crystal & space group & theory & result \\
\hline
FeCo$_{10}$B$_3$ & Fm$\bar{3}$m & r2SCAN & zz component of the Fe electric-field-gradient tensor in its principal axis system 0.00 ×10²¹ V/m²; zz component of the B electric-field-gradient tensor in its principal axis system 0.18 ×10²¹ V/m²; η of the EFG at B 0.00; magnitude of e²qQ/h at the B site 0.172 MHz; highest NQR transition frequency for B 0.086 MHz \\
SrLaB$_{12}$ & Fm$\bar{3}$m & r2SCAN & zz component of the Sr electric-field-gradient tensor in its principal axis system 0.00 ×10²¹ V/m²; zz component of the La electric-field-gradient tensor in its principal axis system 0.00 ×10²¹ V/m²; zz component of the B electric-field-gradient tensor in its principal axis system -1.06 ×10²¹ V/m²; η of the EFG at B 0.10; magnitude of e²qQ/h at the B site 1.04 MHz; highest NQR transition frequency for B 0.520 MHz \\
La2PdAgAs2O2 & P-4m2 & r2SCAN & zz component of the As electric-field-gradient tensor in its principal axis system -5.63 ×10²¹ V/m²; η of the EFG at As 0.29; magnitude of e²qQ/h at the As site 42.3 MHz; highest NQR transition frequency for As 21.5 MHz \\
La5Pd & Cmmm & r2SCAN & zz component of the Pd electric-field-gradient tensor in its principal axis system -14.2 ×10²¹ V/m²; η of the EFG at Pd 0.06; magnitude of e²qQ/h at the Pd site 227 MHz; highest NQR transition frequency for Pd 68.0 MHz \\
Zr$_2$Nb$_4$Al$_3$C$_3$ & C2/c & r2SCAN & zz component of the Zr electric-field-gradient tensor in its principal axis system 4.56 ×10²¹ V/m²; η of the EFG at Zr 0.25; magnitude of e²qQ/h at the Zr site 19.4 MHz; highest NQR transition frequency for Zr 5.75 MHz \\
IrZn4 & I4/m & r2SCAN & zz component of the Zn electric-field-gradient tensor in its principal axis system 5.81 ×10²¹ V/m²; η of the EFG at Zn 0.84; magnitude of e²qQ/h at the Zn site 17.1 MHz; highest NQR transition frequency for Zn 4.66 MHz \\
Ra$_2$CeIrO$_6$ & Fm$\bar{3}$m & r2SCAN & zz component of the Ra electric-field-gradient tensor in its principal axis system 0.00 ×10²¹ V/m²; zz component of the Ce electric-field-gradient tensor in its principal axis system 0.00 ×10²¹ V/m²; zz component of the Ir electric-field-gradient tensor in its principal axis system 0.00 ×10²¹ V/m²; zz component of the O electric-field-gradient tensor in its principal axis system 6.79 ×10²¹ V/m²; η of the EFG at O 0.00; magnitude of e²qQ/h at the O site 4.20 MHz \\
In$_2$Ga$_2$Sn & C2/m & r2SCAN & zz component of the In electric-field-gradient tensor in its principal axis system 1.94 ×10²¹ V/m²; η of the EFG at In 1; magnitude of e²qQ/h at the In site 36.2 MHz; highest NQR transition frequency for In 5.52 MHz; zz component of the Ga electric-field-gradient tensor in its principal axis system -4.68 ×10²¹ V/m²; η of the EFG at Ga 0.56 \\
Er3O2F5 & Pnma & r2SCAN & zz component of the O electric-field-gradient tensor in its principal axis system -0.79 ×10²¹ V/m²; η of the EFG at O 0.62; magnitude of e²qQ/h at the O site 0.489 MHz; highest NQR transition frequency for O 0.138 MHz \\
BaFeC & P4/nmm & r²SCAN+rVV10 & zz component of the Ba electric-field-gradient tensor in its principal axis system -21.7 ×10²¹ V/m²; η of the EFG at Ba 0.00; magnitude of e²qQ/h at the Ba site 124 MHz; highest NQR transition frequency for Ba 61.8 MHz; zz component of the Fe electric-field-gradient tensor in its principal axis system 5.80 ×10²¹ V/m²; η of the EFG at Fe 0.00 \\
Y$_6$Te$_3$SeS$_2$ & C2/m & r²SCAN+rVV10 & zz component of the Se electric-field-gradient tensor in its principal axis system -2.24 ×10²¹ V/m²; η of the EFG at Se 0.15; zz component of the S electric-field-gradient tensor in its principal axis system -0.59 ×10²¹ V/m²; η of the EFG at S 0.08; magnitude of e²qQ/h at the S site 0.988 MHz; highest NQR transition frequency for S 0.495 MHz \\
ScHf2NiCu2Al3 & Amm2 & r2SCAN & zz component of the Sc electric-field-gradient tensor in its principal axis system -2.75 ×10²¹ V/m²; η of the EFG at Sc 0.33; magnitude of e²qQ/h at the Sc site 14.6 MHz; highest NQR transition frequency for Sc 3.10 MHz; zz component of the Hf electric-field-gradient tensor in its principal axis system -15.4 ×10²¹ V/m²; η of the EFG at Hf 0.37 \\
Mg6HgCd2 & P-62m & r2SCAN & zz component of the Cd electric-field-gradient tensor in its principal axis system 8.00 ×10²¹ V/m²; η of the EFG at Cd 0.00 \\
CaAuZn$_2$Sn & I4mm & r2SCAN & zz component of the Ca electric-field-gradient tensor in its principal axis system 1.83 ×10²¹ V/m²; η of the EFG at Ca 0.00; magnitude of e²qQ/h at the Ca site 1.81 MHz; highest NQR transition frequency for Ca 0.387 MHz; zz component of the Zn electric-field-gradient tensor in its principal axis system -0.92 ×10²¹ V/m²; η of the EFG at Zn 0.74 \\
Sc$_4$TiIn$_3$ & I4/mmm & r2SCAN & zz component of the Sc electric-field-gradient tensor in its principal axis system -0.81 ×10²¹ V/m²; η of the EFG at Sc 0.76; magnitude of e²qQ/h at the Sc site 4.31 MHz; highest NQR transition frequency for Sc 0.868 MHz; zz component of the Ti electric-field-gradient tensor in its principal axis system -0.54 ×10²¹ V/m²; η of the EFG at Ti 0.00 \\
SrHgO2 & R-3m & r2SCAN & zz component of the Sr electric-field-gradient tensor in its principal axis system 5.65 ×10²¹ V/m²; η of the EFG at Sr 0.00; magnitude of e²qQ/h at the Sr site 41.7 MHz; highest NQR transition frequency for Sr 6.94 MHz; zz component of the O electric-field-gradient tensor in its principal axis system 13.4 ×10²¹ V/m²; η of the EFG at O 0.00 \\
MnCr2S4 & C2/m & r2SCAN & zz component of the Mn electric-field-gradient tensor in its principal axis system -2.04 ×10²¹ V/m²; η of the EFG at Mn 0.47; magnitude of e²qQ/h at the Mn site 16.3 MHz; highest NQR transition frequency for Mn 4.69 MHz; zz component of the Cr electric-field-gradient tensor in its principal axis system -0.77 ×10²¹ V/m²; η of the EFG at Cr 0.17 \\
Ca$_5$VN$_5$ & Pbcm & r2SCAN & zz component of the V electric-field-gradient tensor in its principal axis system -2.93 ×10²¹ V/m²; η of the EFG at V 0.21; magnitude of e²qQ/h at the V site 3.68 MHz; highest NQR transition frequency for V 0.785 MHz \\
AgPtO$_3$ & R$\bar{3}$ & r2SCAN & zz component of the Ag electric-field-gradient tensor in its principal axis system 0.85 ×10²¹ V/m²; η of the EFG at Ag 0.00; zz component of the O electric-field-gradient tensor in its principal axis system -11.6 ×10²¹ V/m²; η of the EFG at O 0.22; magnitude of e²qQ/h at the O site 7.17 MHz; highest NQR transition frequency for O 2.13 MHz \\
WNi$_5$Ir$_4$ & P$\bar{1}$ & r2SCAN & zz component of the W electric-field-gradient tensor in its principal axis system 15.5 ×10²¹ V/m²; η of the EFG at W 0.60 \\
ScZrIn$_2$ & Cmmm & r2SCAN & zz component of the Sc electric-field-gradient tensor in its principal axis system 1.64 ×10²¹ V/m²; η of the EFG at Sc 0.97; magnitude of e²qQ/h at the Sc site 8.71 MHz; highest NQR transition frequency for Sc 1.68 MHz; zz component of the Zr electric-field-gradient tensor in its principal axis system -4.55 ×10²¹ V/m²; η of the EFG at Zr 0.55 \\
Sr$_2$ZnAl & P2$_1$/m & r2SCAN & zz component of the Zn electric-field-gradient tensor in its principal axis system -7.33 ×10²¹ V/m²; η of the EFG at Zn 0.13; magnitude of e²qQ/h at the Zn site 21.6 MHz; highest NQR transition frequency for Zn 6.46 MHz; zz component of the Al electric-field-gradient tensor in its principal axis system 1.99 ×10²¹ V/m²; η of the EFG at Al 0.74 \\
TiMoCo$_6$ & Pmm2 & r2SCAN & zz component of the Ti electric-field-gradient tensor in its principal axis system 0.95 ×10²¹ V/m²; η of the EFG at Ti 0.88; magnitude of e²qQ/h at the Ti site 5.68 MHz; highest NQR transition frequency for Ti 1.11 MHz; zz component of the Mo electric-field-gradient tensor in its principal axis system -1.29 ×10²¹ V/m²; η of the EFG at Mo 0.47 \\
BaPt$_2$BiAs & P2$_1$/m & r2SCAN & zz component of the Ba electric-field-gradient tensor in its principal axis system -5.08 ×10²¹ V/m²; η of the EFG at Ba 0.28; magnitude of e²qQ/h at the Ba site 29.0 MHz; highest NQR transition frequency for Ba 14.7 MHz; zz component of the Bi electric-field-gradient tensor in its principal axis system 43.8 ×10²¹ V/m²; η of the EFG at Bi 0.54 \\
CuScZrSe$_4$ & Imma & r2SCAN & zz component of the Cu electric-field-gradient tensor in its principal axis system -0.88 ×10²¹ V/m²; η of the EFG at Cu 0.89; magnitude of e²qQ/h at the Cu site 4.66 MHz; highest NQR transition frequency for Cu 2.62 MHz; zz component of the Sc electric-field-gradient tensor in its principal axis system 0.96 ×10²¹ V/m²; η of the EFG at Sc 0.14 \\
La6As3PS2 & C2/m & r²SCAN+rVV10 & zz component of the P electric-field-gradient tensor in its principal axis system 0.46 ×10²¹ V/m²; η of the EFG at P 0.82; zz component of the S electric-field-gradient tensor in its principal axis system -0.63 ×10²¹ V/m²; η of the EFG at S 0.55; magnitude of e²qQ/h at the S site 1.06 MHz; highest NQR transition frequency for S 0.557 MHz \\
Ti$_2$IrPt & Cmmm & r2SCAN & zz component of the Ti electric-field-gradient tensor in its principal axis system 1.30 ×10²¹ V/m²; η of the EFG at Ti 0.88; magnitude of e²qQ/h at the Ti site 7.76 MHz; highest NQR transition frequency for Ti 1.53 MHz \\
La$_2$YZrAs$_4$ & P2/m & r²SCAN+rVV10 & zz component of the Y electric-field-gradient tensor in its principal axis system 0.87 ×10²¹ V/m²; η of the EFG at Y 0.75; zz component of the Zr electric-field-gradient tensor in its principal axis system 1.26 ×10²¹ V/m²; η of the EFG at Zr 0.92; magnitude of e²qQ/h at the Zr site 5.38 MHz; highest NQR transition frequency for Zr 1.44 MHz \\
Ca$_3$Au$_9$Zn$_2$ & Immm & r2SCAN & zz component of the Zn electric-field-gradient tensor in its principal axis system 4.71 ×10²¹ V/m²; η of the EFG at Zn 0.57; magnitude of e²qQ/h at the Zn site 13.9 MHz; highest NQR transition frequency for Zn 3.95 MHz \\
La$_5$PtIn$_2$ & Pbam & r2SCAN & zz component of the In electric-field-gradient tensor in its principal axis system 5.75 ×10²¹ V/m²; η of the EFG at In 0.51; magnitude of e²qQ/h at the In site 107 MHz; highest NQR transition frequency for In 17.5 MHz \\
Ba$_4$InBi$_4$ & P4$_2$/nmc & r²SCAN+rVV10 & zz component of the Ba electric-field-gradient tensor in its principal axis system -3.24 ×10²¹ V/m²; η of the EFG at Ba 0.51; magnitude of e²qQ/h at the Ba site 18.5 MHz; highest NQR transition frequency for Ba 9.64 MHz; zz component of the In electric-field-gradient tensor in its principal axis system 1.13 ×10²¹ V/m²; η of the EFG at In 0.00 \\
C$_{10}$H$_8$CdCl$_2$I$_2$N$_2$ & P2$_1$/c & r²SCAN+rVV10 & zz component of the N electric-field-gradient tensor in its principal axis system -7.18 ×10²¹ V/m²; η of the EFG at N 0.24; magnitude of e²qQ/h at the N site 3.55 MHz; highest NQR transition frequency for N 2.87 MHz; zz component of the Cd electric-field-gradient tensor in its principal axis system 3.97 ×10²¹ V/m²; η of the EFG at Cd 0.77 \\